[MACE-MPA-0 (machine-learned potential)] hafnium niobium germanide (Hf₂Nb₂Ge₃) [R3̄m] (remark: without LO-TO splitting): top optical phonon = 237 cm⁻¹
[DFT-r2SCAN] CsKAu2Cl8 [C2], +3% shear strain between [010] and [001] (remark: doubtful): hole mass (harmonic mean over directions) = 6.577 m_e
[PET-OMat-S (machine-learned potential)] Cu₂GeP₂ [I4̄2d]: energy of formation = 0.0 eV per atom
[DFT-PBEsol] barium lanthanum oxide (BaLa₅O₈) [I4̄]: volume = 15 Å³ per atom
[PET-OMat-S (machine-learned potential)] intermetallic Mn₂Fe₂PtNi₃ [C2/m]: volume = 12 Å³ per atom
[HSE12] sodium lead gallium oxide (NaPb₂GaO₄) [I4̄2m]: calculated band gap = 1.9 eV
[DFT-PBEsol] cupric chromate (CuCrO₄) [Cmcm] (remark: doubtful: this method may have relaxed the cell to another structure than the given one): density of states within about 0.4 eV of the Fermi level = 0.425 states/eV per atom
[MACE-MPA-0 (machine-learned potential)] intermetallic Fe₅Pt₂PdNi₂ [P4/mmm], +2.4% equibiaxial strain in (100), other strain components zero: energy relative to the unstrained cell = 21.26 meV/atom, mean in-plane stress, positive in tension = 10.26 GPa
[DFT-PBEsol] cerium iridium boride (CeIr₃B) [Pm3̄m], under biaxial strain of -2.4% in the (001) plane: largest spin moment on one atom = 0.079 μB, energy relative to the unstrained cell = 24.13 meV/atom, mean in-plane stress, positive in tension = -11.06 GPa
[EV93] In₄BN₄As [R3m]: density of states within about 0.2 eV of the Fermi level = 0.162 states/eV per atom
[DFT-PBEsol] NaAgBaFeV₂O₈ [P3m1]: volume = 13 Å³ per atom
[DFT-r2SCAN] scandium chromium boride (ScCr₂B₆) [P6/mmm]: volume = 8 Å³ per atom